First-principles data

- bixbyite In2O3, defect pair of hafnium on the indium site and magnesium on the indium site, charge +1, spin 1/2, on the In site with 6 O at a mean 2.18 Å and the In site with 6 O at a mean 2.19 Å, about C1 symmetry, nucleus: In with 6 O at 2.12 to 2.32 Å, 4.82 Å from the atom with the most spin: HSE06 (remark: the isotropic part lacks core polarization) Fermi contact hyperfine parameter a of ¹¹⁵In -56.0 MHz, ¹¹⁵In anisotropic HF coupling A_aniso (A∥ = A_iso + 2A_aniso) 1.43 MHz